Within DFT-r2SCAN, 4H-SiC (P63mc) with Pb on 1.56% of the C sites (7.6×10²⁰ cm⁻³) (periodic array of neutral dopants, site beside 4 Si (hexagonal), at the undoped r2SCAN lattice, site symmetry 3m, no spin-orbit coupling) (remark: the same calculation in HSE06 missed its lab check; another form is close in energy, and other methods may prefer it; other states lie between the host-like edges) is found to have a computed energy gap change due to doping, between the band edges of host character of 0.107 eV. Within TASK on r2SCAN geometries, F-43m ZnSe with [Na_Zn] = 1.4×10²¹ cm⁻³ (6.25% of Zn sites) (neutral dopants arranged periodically, fixed undoped r2SCAN cell, without spin-orbit interaction) (remark: the same calculation in HSE06 missed its lab check) is found to have a computed energy gap change due to doping, between the band edges of host character of 0.122 eV. InGaZnO4 (R3m) with La on 11.1% of the Ga sites (1.4×10²¹ cm⁻³) (crystal with Ga and Zn in separate layers, periodic array of neutral dopants, at the undoped r2SCAN lattice, no spin-orbit coupling) was studied in LAK on r2SCAN geometries (remark: the same calculation in HSE06 missed its lab check), where its computed energy gap change due to doping, between the band edges of host character equals 0.134 eV. Within LAK on r2SCAN+rVV10 geometries, 2H-MoSe2 (P63/mmc) with 6.25% of the Se atoms replaced by Sb (2.0×10²¹ cm⁻³) (bulk layered material, ordered neutral dopants, lattice constants fixed at pristine r2SCAN+rVV10 values, SOC neglected) (remark: the same calculation in HSE06 missed its lab check) is found to have a computed energy gap change due to doping, between the band edges of host character of -0.115 eV. cubic SiC (3C, F-43m) doped with 7.6×10²⁰ cm⁻³ Ti (1.56% of the Si sites) (neutral dopants arranged periodically, fixed undoped r2SCAN cell, without spin-orbit interaction) was studied in LAK on r2SCAN geometries (remark: the same calculation in HSE06 missed its lab check), where its computed energy gap change due to doping, between the band edges of host character equals 0.035 eV. carbon-doped GaAlAs2 (P-4m2) containing 3.4×10²⁰ cm⁻³ of substitutional C_As (1.56% of that sublattice) (neutral dopants arranged periodically in an ordered alloy, fixed undoped r2SCAN cell, without spin-orbit interaction) was studied in TASK on r2SCAN geometries (remark: the same calculation in HSE06 missed its lab check), where its computed energy gap change due to doping, between the band edges of host character equals -0.023 eV. Within HSE06 on r2SCAN+rVV10 geometries, 2H-phase WSe2 (P63/mmc) with 4.17% Os-for-W substitution (dopant concentration 6.7×10²⁰ cm⁻³) (bulk layered host, neutral dopants in periodic supercell geometry, lattice held at undoped r2SCAN+rVV10 values, site sym. mm2, w/o SOC) (remark: not checked against measurements; other states lie between the host-like edges) is found to have a computed energy gap change due to doping, between the band edges of host character of 0.047 eV and a computed lowest unoccupied minus highest occupied band energy in the doped supercell over the k-point set of 0.891 eV. Within TASK on r2SCAN geometries, Zn-site-doped InGaZnO4 (R3m, Ta/(Ta + Zn) = 6.25 at.%, N_Ta = 7.7×10²⁰ cm⁻³) (periodically doped crystal, Ga and Zn segregated by layer, neutral dopants in a C_s configuration, cell held at the pristine r2SCAN size and shape, no spin-orbit interaction) (remark: the same calculation in HSE06 missed its lab check) is found to have a computed energy gap change due to doping, between the band edges of host character of -0.070 eV. Within LAK on r2SCAN+rVV10 geometries, 2H-WSe2 (P63/mmc) with 6.25% of the Se atoms replaced by Te (2.0×10²¹ cm⁻³) (bulk layered material, ordered neutral dopants, lattice constants fixed at pristine r2SCAN+rVV10 values, SOC neglected) (remark: the same calculation in HSE06 missed its lab check) is found to have a computed energy gap change due to doping, between the band edges of host character of -0.043 eV. AlSb (F-43m) at a substitutional Cd doping level of 5.4×10²⁰ cm⁻³ (Al-site dopant fraction x = 3.12%) (regular array of uncharged dopant atoms, r2SCAN+rVV10-optimized cell of the undoped host, spin-orbit effects omitted) was studied in DFT-r2SCAN (remark: the same calculation in HSE06 missed its lab check), where its computed energy gap change due to doping, between the band edges of host character equals -0.059 eV. InAlP2 (P-4m2) with Te on 6.25% of the P sites (1.4×10²¹ cm⁻³) (ordered alloy, periodic array of neutral dopants, at the undoped r2SCAN lattice, no spin-orbit coupling) was studied in LAK on r2SCAN geometries (remark: the same calculation in HSE06 missed its lab check), where its computed energy gap change due to doping, between the band edges of host character equals -0.064 eV. Within HSE06 on r2SCAN geometries, Ge (Fd-3m) with Pb on 0.781% of the Ge sites (3.4×10²⁰ cm⁻³) (periodic array of neutral dopants, at the undoped r2SCAN lattice, no spin-orbit coupling, conduction band edge taken at L) (remark: this method missed its lab check; other states lie between the host-like edges; the band edge that is followed isn't the host's outermost in this method) is found to have a computed energy gap change due to doping, between the band edges of host character of -0.021 eV. 2H-phase WSe2 (P63/mmc) with 2.08% S-for-Se substitution (dopant concentration 6.7×10²⁰ cm⁻³) (bulk layered material, ordered neutral dopants, lattice constants fixed at pristine r2SCAN+rVV10 values, SOC neglected) was studied in LAK on r2SCAN+rVV10 geometries (remark: the same calculation in HSE06 missed its lab check), where its computed energy gap change due to doping, between the band edges of host character equals 0.000 eV. Within LAK on r2SCAN geometries, Zn2SnO4 (P4122) doped with W on 3.12% of the Zn sites (7.7×10²⁰ cm⁻³) (periodic supercell, dopant charge state q = 0, site next to 6 O, undoped r2SCAN cell parameters, site point group 2, SOC not included) (remark: the same calculation in HSE06 missed its lab check) is found to have a computed energy gap change due to doping, between the band edges of host character of 0.043 eV. Within HSE06 on r2SCAN geometries, wurtzite-phase CdSe (P6_3mc) with an Cl concentration of 4.9×10²⁰ cm⁻³ (2.78% of the Se sites) (regular array of uncharged dopant atoms, r2SCAN+rVV10-optimized cell of the undoped host, spin-orbit effects omitted) (remark: this method missed its lab check) is found to have a computed energy gap change due to doping, between the band edges of host character of -0.068 eV. Within TASK on r2SCAN+rVV10 geometries, 2H-MoSe2 (P63/mmc) with 6.25% of the Se atoms replaced by O (2.0×10²¹ cm⁻³) (bulk layered material, ordered neutral dopants, lattice constants fixed at pristine r2SCAN+rVV10 values, SOC neglected) (remark: the same calculation in HSE06 missed its lab check; other states lie between the host-like edges) is found to have a computed energy gap change due to doping, between the band edges of host character of -0.072 eV. Within TASK on r2SCAN geometries, anatase TiO2 (I41/amd) doped with Zr on 3.12% of the Ti sites (9.1×10²⁰ cm⁻³) (neutral dopants arranged periodically, fixed undoped r2SCAN cell, without spin-orbit interaction) (remark: the same calculation in HSE06 missed its lab check) is found to have a computed energy gap change due to doping, between the band edges of host character of 0.037 eV. Within TASK on r2SCAN geometries, F-43m BP with [Se_P] = 1.3×10²¹ cm⁻³ (3.12% of P sites) (neutral dopants arranged periodically, fixed undoped r2SCAN cell, without spin-orbit interaction) (remark: the same calculation in HSE06 missed its lab check) is found to have a computed energy gap change due to doping, between the band edges of host character of -0.013 eV. Within TASK on r2SCAN geometries, ZnTe (F-43m) with Cl on 6.25% of the Te sites (1.1×10²¹ cm⁻³) (periodic array of neutral dopants, at the undoped r2SCAN+rVV10 lattice, no spin-orbit coupling) (remark: the same calculation in HSE06 missed its lab check) is found to have a computed energy gap change due to doping, between the band edges of host character of -0.258 eV. Within HSE06 on r2SCAN geometries, wurtzite CdS (P63mc) with Cl on 6.25% of the S sites (1.2×10²¹ cm⁻³) (periodic array of neutral dopants, at the undoped r2SCAN+rVV10 lattice, no spin-orbit coupling) (remark: this method missed its lab check) is found to have a computed energy gap change due to doping, between the band edges of host character of -0.203 eV. Within DFT-r2SCAN, CdTe (F-43m) at a substitutional As doping level of 4.5×10²⁰ cm⁻³ (Te-site dopant fraction x = 3.12%) (regular array of uncharged dopant atoms, r2SCAN+rVV10-optimized cell of the undoped host, spin-orbit effects omitted) (remark: the same calculation in HSE06 missed its lab check) is found to have a computed energy gap change due to doping, between the band edges of host character of -0.057 eV.